DFT results

Task: estimate the HSE06 hybrid DFT result for a Ge dangling bond (backed by three Ge) near the interface of GeO2 on Ge(001) (0.8 Å into the Ge from interface 1) (remark: one site in one model; this method failed its lab check on Si and SiC).
Answer: vertical level above valence band of Ge (charge 0 to -1) 0.45 eV, relaxation energy after the vertical transition (charge 0 to -1) 0.40 eV and mass-weighted displacement ΔQ between the charge states (0/-1) 4.7 amu^½ Å

Q: What does HSE06 hybrid DFT give for dangling bond on a germanium atom with two Ge and one O nearest neighbors, in the vicinity of the HfO2/Ge(001) interface (distance from interface 2 0.3 Å, within Ge, underside (001) face adjoining HfO2) (remark: one site in one model; one charge is only metastable; this method failed its lab check on Si and SiC)?
A: The vertical level above valence band of Ge (charge +1 to 0) is 0.21 eV, the relaxation energy after the vertical transition (charge +1 to 0) is 0.47 eV and the mass-weighted displacement ΔQ between the charge states (+1/0) is 5.3 amu^½ Å.

Task: estimate the HSE06 hybrid DFT result for interstitial H near the interface of pseudomorphic Ge on Si(001) (2.7 Å into the Si from interface 1, bonded to 1 Ge + 1 Si at charge +1, bonded to 1 Si at charge -1) (remark: one site in one model; a metastable level; its depth differs with its charge; this method missed its lab check; includes rebonding).
Answer: vertical level above valence band of Ge (charge +1 to 0) 0.16 eV, relaxation energy after the vertical transition (charge +1 to 0) 0.12 eV, vertical level above valence band of Ge (charge 0 to +1) -0.03 eV, relaxation energy after the vertical transition (charge 0 to +1) 0.08 eV and mass-weighted displacement ΔQ between the charge states (+1/0) 7.4 amu^½ Å